the study of a defect (r²SCAN, against HSE06's band edges) gives H_i in Al2CTe (I-42d) a formation energy of the defect with the Fermi level at mid-gap, under growth conditions that favour it of 0.96 eV.
band alignment in G0W0 (on r²SCAN's bands) gives a (100)-oriented surface of zircon LuVO4 a G₀W₀ ionisation potential (IP) of 9.13 eV and an EA (G0W0, most stable surface) of 4.02 eV.
QSGW with the vertex predicts that Zn2Sn2Sb3P (C2) has a vertex-corrected QSGW band gap of 0.59 eV and an Eg^dir (QSGW + vertex) of 0.59 eV.
HSEsol gives LiPb7Sn8Te16 (Cm) a formation energy of -0.38 eV/atom.